Calculations on orthorhombic NiSiSe in Pca21 with DFT (r2SCAN) yield an energy separation between the two highest valence bands of 0.38 eV.

With DFT (r2SCAN), we obtain for monoclinic SrTe3O8 in C2/c an energy separation between the two highest valence bands of 0.00 eV.

Calculations on Zn2TeSe in I-42d with r²SCAN+rVV10 yield an energy separation between the two highest valence bands of 0.00 eV.

With DFT (r2SCAN), we obtain for monoclinic KAsH in C2/m an energy separation between the two highest valence bands of 2.39 eV.

With DFT (r2SCAN), we obtain for tetragonal BiLi3O4 in P42/mnm an energy separation between the two highest valence bands of 0.00 eV.

With r²SCAN+rVV10, we obtain for monoclinic ZrCaNa2Se4 in P2/m an energy separation between the two highest valence bands of 0.12 eV.

With DFT (r2SCAN), we obtain for Cs3(NH3)4H3 in I-43d an energy separation between the two highest valence bands of 0.00 eV.

Calculations on C14H14ClN in P-1 with r²SCAN+rVV10 yield an energy separation between the two highest valence bands of 0.02 eV.

Calculations on orthorhombic GaSc3Te6 in Cmc21 with r²SCAN+rVV10 yield an energy separation between the two highest valence bands of 0.21 eV.

With r²SCAN+rVV10, we obtain for hexagonal HoCsS2 in P63/mmc an energy separation between the two highest valence bands of 0.00 eV.

Calculations on tetragonal KHF2 with DFT (r2SCAN) yield an energy separation between the two highest valence bands of 0.02 eV.

With DFT (r2SCAN), we obtain for tetragonal Al2Ca2SiO7 in P-421m an energy separation between the two highest valence bands of 0.00 eV.

Calculations on tetragonal Sc2Cu2Ba3O5S2 in I4/mmm with DFT (r2SCAN) yield an energy separation between the two highest valence bands of 0.00 eV.

Calculations on tetragonal Bi5AgSr8 in I-4 with r²SCAN+rVV10 yield an energy separation between the two highest valence bands of 0.00 eV.

With r²SCAN+rVV10, we obtain for tetragonal XeF2 in I4/mmm an energy separation between the two highest valence bands of 0.00 eV.

With DFT (r2SCAN), we obtain for monoclinic MoDyO4Cl in C2/m an energy separation between the two highest valence bands of 0.24 eV.

Calculations on rhombohedral TlRbCl3 in R-3 with r²SCAN+rVV10 yield an energy separation between the two highest valence bands of 1.07 eV.

Calculations on monoclinic IrP3O9 in Cc with DFT (r2SCAN) yield an energy separation between the two highest valence bands of 0.05 eV.

Calculations on orthorhombic ZnPbSiO4 in Pna21 with DFT (r2SCAN) yield an energy separation between the two highest valence bands of 0.00 eV.

Calculations on Sr2Bi2O2Te3 in C2/m with r²SCAN+rVV10 yield an energy separation between the two highest valence bands of 0.67 eV.

Calculations on LaY3Sc4O12 in Pm with DFT (r2SCAN) yield an energy separation between the two highest valence bands of 0.00 eV.

Calculations on BaP in P-62m with r²SCAN+rVV10 yield an energy separation between the two highest valence bands of 0.00 eV.

With DFT (r2SCAN), we obtain for orthorhombic PtAgSbS3 in P212121 an energy separation between the two highest valence bands of 0.05 eV.

Calculations on triclinic NaTmSe2O8 in P-1 with DFT (r2SCAN) yield an energy separation between the two highest valence bands of 0.17 eV.